We ran HISS+SOC on the (100) facet of CaRu2C2 (I4/mmm, No. 139) (3.8 Å film) and found that its calculated bandgap energy is 0.0 eV.